Simulation summary

Task: estimate the r²SCAN+rVV10 result for a slab model of the monoclinic ZrO₂ (111) surface (P21/c, free-standing, 6 cation layers) (bare, doped with 1 Si for Zr per 49 Å² cell, dopants in the second cation layer) (remark: this method missed its lab check).
Answer: segregation energy, E(Si at this site) − E(Si at slab center) -0.578 eV per Si